Calculated properties

Calculations on germanium-doped Hf₀.₂₅Zr₀.₇₅O₂ in the polar Pca2_1 phase, Ge on 3.12% of cation sites (relaxed lattice parameters and positions (zero stress), one Zr₂₄Hf₇GeO₆₄ SQS, no configurational averaging) with r2SCAN+rVV10 yield a mean Bader charge of Ge of 2.51 e, a mean Bader charge of Zr of 2.69 e, a mean Bader charge of Hf of 2.73 e and a mean Bader charge of O of -1.35 e. With r2SCAN+rVV10, we obtain for germanium-doped ZrO₂ in the polar Pca2_1 phase, Ge on 6.25% of cation sites (epitaxially strained to the (111) plane of the polar phase at -1% biaxial strain, in its own lowest-energy orientation, single Zr₃₀Ge₂O₆₄ SQS) a mean Bader charge of Ge of 2.52 e, a mean Bader charge of Zr of 2.69 e and a mean Bader charge of O of -1.34 e. With r2SCAN+rVV10, we obtain for polar orthorhombic (Pca21) Hf0.5Zr0.5O2 with Ge on 6.25% of the cation sites (clamped to the polar phase's (001) plane at +3% biaxial strain, in its own lowest orientation, one quasi-random Hf15Zr15Ge2O64 cell) (remark: the best-oriented polar phase is strongly distorted) a mean Bader charge of Ge of 2.54 e, a mean Bader charge of Hf of 2.73 e, a mean Bader charge of Zr of 2.70 e and a mean Bader charge of O of -1.35 e. Calculations on antipolar Pbca ZrO₂ doped with 12.5 cat.% Ge that successively fills adjacent cation planes perpendicular to the b axis of the polar phase (fully relaxed Zr₂₈Ge₄O₆₄ supercell) with r2SCAN+rVV10 yield a mean Bader charge of Ge of 2.50 e, a mean Bader charge of Zr of 2.69 e and a mean Bader charge of O of -1.33 e. Calculations on a random diamond-cubic Si0.167Ge0.833 alloy with DFT (r2SCAN) yield a mean Bader charge of Ge of -0.05 e and a mean Bader charge of Si of 0.27 e. Calculations on germanium-doped ZrO₂ in the polar Pca2_1 phase, Ge on 6.25% of cation sites (relaxed lattice parameters and positions (zero stress), one Zr₃₀Ge₂O₆₄ SQS, no configurational averaging) with r2SCAN+rVV10 yield a mean Bader charge of Ge of 2.52 e, a mean Bader charge of Zr of 2.69 e and a mean Bader charge of O of -1.34 e.